Calculated properties

Formula & System & Functional & Remark & Result \\
\hline
short-circuited CoAl(110)/Hf0.5Zr0.5O2(001)/CoAl(110) capacitor with a ferroelectric Pca2_1 film & 8 cation planes thick, ordered alloy, CsCl-type CoAl strained to fit the film, abrupt single-domain model, polarization counted from cubic fluorite, polarized from bottom to top, with one O moved from the film's outermost layer into the electrode at the bottom interface, one per 79 Å², neutral cell & r2SCAN+rVV10 & not checked against measurements; the electrode is strained by up to 6.9% & minimum vacancy–zirconium separation after structural relaxation 1.99 angstrom; minimum vacancy–oxygen separation after structural relaxation 2.21 angstrom; minimum vacancy–hafnium separation after structural relaxation 2.33 angstrom; minimum vacancy–cobalt separation after structural relaxation 1.66 angstrom; minimum vacancy–aluminum separation after structural relaxation 2.08 angstrom; distance from the moved O to the nearest O (after relaxation) 2.33 Å \\
a shorted capacitor of polar (Pca21) Hf0.5Zr0.5O2 (001) between Ti-ended TiN(111) electrodes & 8 cation planes thick, ordered alloy, rock-salt TiN strained to fit the film, abrupt single-domain model, polarization counted from cubic fluorite, polarized from bottom to top, with one O vacancy between cation planes 4 and 5 from the bottom, on a site that is fourfold in the bulk, one per 79 Å², neutral cell & r2SCAN+rVV10 & not checked against measurements; the film became distorted at an interface & minimum vacancy–zirconium separation after structural relaxation 2.11 angstrom; minimum vacancy–oxygen separation after structural relaxation 2.40 angstrom; minimum vacancy–hafnium separation after structural relaxation 2.24 angstrom \\
a shorted capacitor of polar (Pca21) Hf0.5Zr0.5O2 (001) between Mo(110) electrodes & 8 cation planes thick, ordered alloy, bcc Mo strained to fit the film, abrupt single-domain model, polarization counted from cubic fluorite, polarized from bottom to top, with one O vacancy between cation planes 7 and 8 from the bottom, on a site that is fourfold in the bulk, one per 79 Å², neutral cell & r2SCAN+rVV10 & not checked against measurements & minimum vacancy–zirconium separation after structural relaxation 2.15 angstrom; minimum vacancy–oxygen separation after structural relaxation 2.28 angstrom; minimum vacancy–hafnium separation after structural relaxation 2.07 angstrom \\
polar orthorhombic Hf0.5Zr0.5O2(001) thin film (space group Pca2_1) with silicon-terminated MoSi2(001) top and bottom electrodes shorted together & 8 cation planes thick, ordered alloy, tetragonal MoSi2 strained to fit the film, abrupt single-domain model, polarization counted from cubic fluorite, polarized from bottom to top, with one O moved from the film's outermost layer into the electrode at the bottom interface, one per 53 Å², neutral cell & r2SCAN+rVV10 & not checked against measurements & minimum vacancy–zirconium separation after structural relaxation 2.27 angstrom; minimum vacancy–silicon separation after structural relaxation 2.24 angstrom; minimum vacancy–oxygen separation after structural relaxation 2.54 angstrom; minimum vacancy–molybdenum separation after structural relaxation 2.17 angstrom; distance from the moved O to the nearest Si (after relaxation) 1.80 Å; distance from the moved O to the nearest Mo (after relaxation) 2.09 Å \\
short-circuited RuAl(110)/Hf0.5Zr0.5O2(001)/RuAl(110) capacitor with a ferroelectric Pca2_1 film & 8 cation planes thick, ordered alloy, CsCl-type RuAl strained to fit the film, abrupt single-domain model, polarization counted from cubic fluorite, polarized from bottom to top, with one O moved from the film's outermost layer into the electrode at the top interface, one per 79 Å², neutral cell & r2SCAN+rVV10 & not checked against measurements & minimum vacancy–zirconium separation after structural relaxation 2.40 angstrom; minimum vacancy–ruthenium separation after structural relaxation 2.39 angstrom; minimum vacancy–oxygen separation after structural relaxation 2.12 angstrom; minimum vacancy–hafnium separation after structural relaxation 2.20 angstrom; minimum vacancy–aluminum separation after structural relaxation 1.73 angstrom; distance from the moved O to the nearest Ru (after relaxation) 2.15 Å \\